ZrMoWO<sub>8</sub> (space group #8), P = 6 GPa
functional: revTPSS
calculated minimum direct band gap: 3.228 eV

AgCuF<sub>6</sub> (space group #149), +3.6% [1-100]/[0001] shear strain
functional: r²SCAN
strain energy: 2.192 meV/atom
shear stress τ: 1.635 GPa

In<sub>3</sub>Y<sub>4</sub>BN<sub>8</sub> (space group #156), in the Ga<sub>3</sub>Y<sub>4</sub>BN<sub>8</sub> lattice
functional: HSE06
calculated energy band gap: 1.43 eV

In<sub>3</sub>BSb<sub>4</sub> (space group #123)
functional: LDA
remark: doubtful
density of states N(E) averaged over approximately E<sub>F</sub> ± 0.2 eV: 0.499 states/eV per atom

Ni<sub>3</sub>FePt<sub>4</sub> (space group #123)
functional: PBEsol
mean atomic volume: 13.0 Å³/atom

ordered Ge<sub>0.5</sub>Sn<sub>0.25</sub>Si<sub>0.25</sub>O<sub>2</sub> (space group #44)
functional: AM05
calculated energy band gap: 1.84 eV

CuNiO2 (space group C2/m), spins parallel
functional: PBEsol
magnetic moment: 0.25 Bohr magnetons per atom

ScBi<sub>2</sub>Se<sub>4</sub> (space group #166)
functional: LDA
heat of formation: -0.72 eV atom⁻¹

Sc<sub>2</sub>TiAs<sub>3</sub> (space group #139)
functional: r²SCAN
calculated energy band gap: 0.00 eV

Cu<sub>8</sub>Ga (space group #139)
functional: PBEsol
mean atomic volume: 11.7 Å³/atom

Fe3Co2 (space group P-3m1), -4.5% biaxial strain in the (0001) plane, other dimensions held
functional: PBEsol
mean distance to the closest neighbouring atom: 2.269 Å
shortest Fe–neighbor distance in the first coordination shell: 2.256 Å
largest Fe–ligand distance in the first coordination shell: 2.727 Å

YZnAl<sub>4</sub> (space group #216)
functional: AM05
heat of formation: -0.10 eV atom⁻¹